Calculated properties

## ZrMo2SiC4 (P3m1), In substituting for Zr, 1 in 4
MS-B86bl results
electronic density of states near the Fermi level (within about 0.4 eV): 0.391 states/eV per atom

## Cu3SbSe4 (P-43m), P substituting for Se, 1 in 16
vdW-DF-cx results
electronic density of states near the Fermi level (within about 0.4 eV): 0.453 states/eV per atom

## GaIn<sub>2</sub>Pt<sub>5</sub> (Pbam)
GGA-PBEsol results
electronic density of states near the Fermi level (within about 0.4 eV): 0.320 states/eV per atom
polycrystalline shear modulus in the Voigt-Reuss-Hill approximation: 35.17 GPa
VRH Young's modulus: 99.54 GPa
ω<sub>max</sub>(Γ) of the simulation cell: 212.5 cm-1
formation energy referenced to the Pbam phases of Pt<sub>5</sub>Ga<sub>3</sub> and Pt<sub>5</sub>In<sub>3</sub>: -3.135 meV atom⁻¹
polycrystalline Poisson's ratio ν (Hill average): 0.415

## Ir<sub>7</sub>Fe<sub>5</sub> (Cmmm)
optB88-vdW results
remark: not the ground state
electronic density of states near the Fermi level (within about 0.4 eV): 1.237 states/eV per atom
degree of spin polarisation around E<sub>F</sub>: -2.87 %
largest single-site spin moment (m<sub>max</sub>): 2.402 μ_B

## Rh<sub>6</sub>CaAs<sub>4</sub> (P-6m2), substitutional Bi impurity at the As site (Bi<sub>As</sub>) (9-fold site), 1 out of 12
GGA-PBEsol results
electronic density of states near the Fermi level (within about 0.4 eV): 0.480 states/eV per atom

## Ca<sub>3</sub>ScNBiSb (C2/c)
optB88-vdW results
electronic density of states near the Fermi level (within about 0.4 eV): 0.086 states/eV per atom

## Cu<sub>2</sub>C<sub>3</sub>S<sub>3</sub> (P-1), substitutional Be impurity at the S site (Be<sub>S</sub>) (site 1 of 3), 1 out of 12
r²SCAN+SOC results
electronic density of states near the Fermi level (within about 0.4 eV): 0.166 states/eV per atom

## YCu2Zn3 (P6/mmm)
HSE12s results
electronic density of states near the Fermi level (within about 0.4 eV): 0.407 states/eV per atom

## Ag4SbAs3Se4 (Pm)
WC results
electronic density of states near the Fermi level (within about 0.4 eV): 0.141 states/eV per atom

## BaPt4In6 (I-42m)
HISS results
electronic density of states near the Fermi level (within about 0.4 eV): 0.282 states/eV per atom

## V<sub>2</sub>Nb<sub>2</sub>C<sub>3</sub> (R3m), substitutional Ta impurity at the Nb site (Ta<sub>Nb</sub>) (6-fold site), 1 out of 8
GGA-PBEsol results
electronic density of states near the Fermi level (within about 0.4 eV): 0.581 states/eV per atom

## AgPt<sub>2</sub>Mg<sub>4</sub> (R-3m), substitutional Ni impurity at the Ag site (Ni<sub>Ag</sub>), 1 out of 4
r²SCAN+rVV10 results
electronic density of states near the Fermi level (within about 0.4 eV): 0.342 states/eV per atom

## Nb<sub>3</sub>Si<sub>5</sub>C<sub>8</sub> (P3m1)
DFT-LDA results
electronic density of states near the Fermi level (within about 0.4 eV): 0.354 states/eV per atom

## Ga<sub>3</sub>AgSr<sub>2</sub> (Fmmm), substitutional Zn impurity at the Ga site (Zn<sub>Ga</sub>) (site 1 of 2), 1 out of 18
vdW-DF-C09 results
electronic density of states near the Fermi level (within about 0.4 eV): 0.593 states/eV per atom

## AgZnCu<sub>7</sub>Ca<sub>3</sub> (R-3m)
GGA-PBEsol results
electronic density of states near the Fermi level (within about 0.4 eV): 0.452 states/eV per atom

## Pt3Ni3Ge2Si4 (Pmm2), Al substituting for Si (site 3 of 4), 1 in 16
BEEF-vdW results
electronic density of states near the Fermi level (within about 0.4 eV): 0.275 states/eV per atom

## Pd<sub>8</sub>PtSr<sub>3</sub> (C2/m)
HSE12 results
electronic density of states near the Fermi level (within about 0.4 eV): 0.425 states/eV per atom

## Sn<sub>3</sub>Pt<sub>2</sub> (P6<sub>3</sub>/mmc), substitutional Ge impurity at the Pt site (Ge<sub>Pt</sub>), 6.25% Ge substitution
r²SCAN results
electronic density of states near the Fermi level (within about 0.4 eV): 0.311 states/eV per atom

## ordered TiIrSi<sub>0.5</sub>Ge<sub>0.5</sub> (Pmn2<sub>1</sub>)
GGA-PBEsol results
electronic density of states near the Fermi level (within about 0.4 eV): 0.659 states/eV per atom
formation energy referenced to the Pnma phases of TiIrSi and TiIrGe: 2.476 meV atom⁻¹

## Sn<sub>4</sub>Rh<sub>6</sub>La (P-6m2)
optB88-vdW results
electronic density of states near the Fermi level (within about 0.4 eV): 0.497 states/eV per atom

## Mg<sub>4</sub>SrGe<sub>3</sub> (P4/mmm)
optB88-vdW results
electronic density of states near the Fermi level (within about 0.4 eV): 0.160 states/eV per atom

## Ni<sub>3</sub>PtFe<sub>3</sub>Mn (Imm2), substitutional Zn impurity at the Ni site (Zn<sub>Ni</sub>) (site 2 of 3), 16.7% Zn substitution
MGGAC results
electronic density of states near the Fermi level (within about 0.4 eV): 0.613 states/eV per atom
degree of spin polarisation around E<sub>F</sub>: -54.48 %
net magnetic moment of the simulation cell (spin only): 28.21 μ_B
largest single-site spin moment (m<sub>max</sub>): 3.577 μ_B

## InMg<sub>7</sub> (C2/m), substitutional Zn impurity at the In site (Zn<sub>In</sub>), 1 out of 4
r²SCAN results
electronic density of states near the Fermi level (within about 0.4 eV): 0.382 states/eV per atom

## MoNb<sub>2</sub>Ti (Fm-3m), substitutional W impurity at the Nb site (W<sub>Nb</sub>), 1 out of 32
rMS-RPBEl results
electronic density of states near the Fermi level (within about 0.4 eV): 1.360 states/eV per atom

## ordered InTe<sub>0.5</sub>Se<sub>0.5</sub> (R-3m), substitutional P impurity at the Se site (P<sub>Se</sub>), 14.3% P substitution
HSE results
electronic density of states near the Fermi level (within about 0.4 eV): 0.380 states/eV per atom

## InAuZr (P6<sub>3</sub>/mmc), neutral In-site vacancy (V<sub>In</sub>), 36 atoms per supercell
GGA-PBEsol results
electronic density of states near the Fermi level (within about 0.4 eV): 0.461 states/eV per atom

## Ag<sub>2</sub>BaGe<sub>2</sub> (I4/mmm), substitutional Ga impurity at the Ge site (Ga<sub>Ge</sub>), 10% Ga substitution
HSE results
electronic density of states near the Fermi level (within about 0.4 eV): 0.324 states/eV per atom

## SiSn (I-4m2), Ga substituting for Sn (next to 4 Sn), 1 in 25
GGA-PBEsol results
electronic density of states near the Fermi level (within about 0.4 eV): 0.132 states/eV per atom

## Pd<sub>2</sub>BaGeAs (I4/mmm)
r²SCAN+rVV10 results
electronic density of states near the Fermi level (within about 0.4 eV): 0.414 states/eV per atom

## ordered Sr<sub>0.75</sub>Ca<sub>0.25</sub>Al<sub>2</sub> (Cm), neutral Al-site vacancy (V<sub>Al</sub>) (site 1 of 4), 36 atoms per supercell
rev-vdW-DF2 results
electronic density of states near the Fermi level (within about 0.4 eV): 0.503 states/eV per atom

## NiAs-type vanadium(II) sulfide
GGA-PBEsol results
electronic density of states near the Fermi level (within about 0.4 eV): 0.758 states/eV per atom

## Sn<sub>2</sub>Si<sub>5</sub>C (Pm), neutral Si on the C site (Si<sub>C</sub>), 32 atoms per supercell
optB88-vdW results
electronic density of states near the Fermi level (within about 0.4 eV): 0.188 states/eV per atom